DFT results

Cu on Ge's site in rutile GeO2 (space group P42/mnm) (charge -2, spin 1/2, about C2h symmetry, nucleus: Cu with 6 O at 1.95 to 2.05 Å, part of the defect and with the most spin) was studied in r2SCAN on HSE06 geometries (remark: not checked against measurements; the sign means little, as η is near 1), where its copper-63 quadrupolar coupling constant equals -128 MHz.